When a randomly mixed alloy of Ta2V0.25Mg0.75O6 [P42/mnm] is calculated with HSE06, the calculated band gap is 1.62 eV.